Simulation summary

## GaPN2 (space group Cc)
r2SCAN's bands fitted to HSE06's (with spin-orbit coupling) results
E_CBM − E_VBM of the bands used (HSE06+SOC): 2.97 eV

## PdPt₂S₆ (space group P2₁/c), temperature: 300, bands: hse06, carriers: holes, doping: 19
r2SCAN's bands fitted to HSE06's (with spin-orbit coupling) results
E_CBM − E_VBM of the bands used (HSE06+SOC): 2.23 eV